First-principles data

We ran PBEsol on r2SCAN+rVV10 geometries on a free-standing (-111) film of 6 cation layers cut from monoclinic (P21/c) ZrO2 (with 2 H2O taken up on each face, doped with 2 Y for Zr and 1 O vacancy per 44 Å² cell, dopants in the middle layers) (remark: not checked against measurements) and found that its solution energy (taking up bixbyite Y2O3 and giving off monoclinic ZrO2) is 0.639 eV per Y.